1. an O vacancy near the interface of SiO2 on 4H-SiC(1-100), 2.0 Å into the amorphous SiO2 from interface 1, at a site bonded to 2 Si: TASK (remark: one site in one model; one charge is only metastable; a nearby site is lower; a lower state of another sort isn't counted; the carrier is trapped on other atoms nearby; the same calculation in HSE06 missed its lab check) Fermi level above the 4H-SiC VBM at which charge states -1 and -2 have equal formation energy 3.83 eV